compound  space group  system  method  remark  result
NbPd12Al3  P4/mmm  Zn-on-Pd substitution (Zn_Pd) (site 2 of 5), 8.33% Zn-doped  LAK  -  density of states within about 0.4 eV of the Fermi level 0.232 states/eV per atom
MgInVCl6(11-20) slab  P312  12.6-Å-thick slab  mBEEF  -  ionization potential 6.69 eV
Mg5La2Sc(100) slab  I4/mmm  5.0-Å-thick slab  DFT (r2SCAN)  doubtful: the cells may differ in a second way, such as a distortion that only some of them made, so their differences needn't come from the stated change  surface energy 0.84 J/m2
NiCu3Al3(11-20) slab  R3m  4.0-Å-thick slab  DFT (PBEsol)  -  density of states within about 0.2 eV of the Fermi level 0.627 states/eV per atom
V3Cu2  I4/mmm  Ni-on-Cu substitution (Ni_Cu), 1-in-10 replacement  hybrid DFT (HSE06)  doubtful: it includes the strain energy of another functional's geometry  substitution energy -0.42 eV
OsTlOCl4  -  N substituting for O in a sheet, 1 in 4  DFT-LDA  -  density of states within about 0.4 eV of the Fermi level 0.559 states/eV per atom
Y6SbTe3S2(010) slab  C2/m  6.2-Å-thick slab  HISS  -  calculated band gap 0.00 eV
ZrW2MoN2  P4mm  -  r2SCAN+SOC  doubtful: it includes the strain energy of another functional's geometry  formation energy -0.17 eV/atom
PtCu4  I4/mmm  (110) surface, 3.9 Å film  DFT (r2SCAN)  -  work function 5.09 eV
ordered Zr0.25Ti0.75Pd3  P4/mmm  neutral Pd vacancy (V_Pd) (site 4 of 5), 32-atom supercell  DFT (r2SCAN)  -  mean outward shift of the defect site's first shell of neighbours -0.034 Å; largest shift of a host atom 0.079 Å
Cu2GeTe3  -  (010) film, about 13 Å thick, with selenium in place of the outermost tellurium  DFT (PBEsol)  -  work function 4.69 eV
La2Ir(10-10) slab  P-3m1  10.9-Å-thick slab  rev-vdW-DF2  -  density of states within about 0.2 eV of the Fermi level 1.027 states/eV per atom
SrCuNiP2(100) slab  I-4m2  12.0-Å-thick slab  DFT (PBEsol)  -  density of states within about 0.2 eV of the Fermi level 0.368 states/eV per atom
CoNi2Al4  R-3m  Au-on-Ni substitution (Au_Ni), 1-in-8 replacement  DFT (PBEsol)  -  substitution energy 0.76 eV
TeSe2O6  P21/c  -  MS2  doubtful: it includes the strain energy of another functional's geometry  formation energy -0.78 eV/atom
MgHg4STe4  I-4m2  (100) surface, 6.8 Å film  SG4  -  electron affinity 4.23 eV
perovskite GdTiO3(100) slab  -  5.6-Å-thick slab  PBEsol+DMFT  -  largest lasting moment of a d shell in the paramagnet 0.798 μB; largest instantaneous moment of a d shell 1.341 μB
Ba5InSi2  I4/mcm  neutral Si vacancy (V_Si), 32-atom host supercell, chemical potentials taken from the elemental phases  hybrid DFT (HSE06)  doubtful: it includes the strain energy of another functional's geometry  formation energy 1.25 eV
CdAt2  R-3m  -  HSE06+D3  -  lattice constant a 4.371 Å; lattice constant c 21.66 Å; density 7.402 g/cm³; mean distance to the nearest neighbour 3.086 Å; mean spacing of the layers 7.218 Å
ordered In0.25Al0.75As0.75Sb0.25  Pm  -  DFT (PBEsol)  -  calculated widest gap near the Fermi level 0.685 eV; calculated gap between filled and empty levels 0.685 eV
MgHgZnSe3  P3m1  Tl-on-Hg substitution (Tl_Hg), 1-in-4 replacement  hybrid DFT (HSE06)  doubtful  calculated widest gap near the Fermi level 0.538 eV; net spin moment of the cell 0.500 μB; largest spin moment on one atom 0.115 μB
Pd5Al3  Pbam  -  DFT (r2SCAN)  -  density of states within about 0.4 eV of the Fermi level 0.312 states/eV per atom
CoSb2O3Br2  -  sheet  N12-SX  -  electron affinity 2.97 eV
WCo3  -  (100) film, about 8 Å thick ({0001} on the underlying hexagonal axes), with Ir for the outermost Co  hybrid DFT (HSE06)  -  density of states within about 0.2 eV of the Fermi level 0.383 states/eV per atom; spin polarisation near the Fermi level -15.89 %; largest spin moment on one atom 1.839 μB